Calculated properties

1. sphalerite zinc(II) selenide, substitutional P impurity at the Zn site (PZn), charge state +1: HSE06 (remark: from a small supercell, whose images affect the defect strongly; rough, as an atom is too loosely held to be harmonic) stretching force constant between P and Se (the 4 nearest Se) 2.2 eV/Å²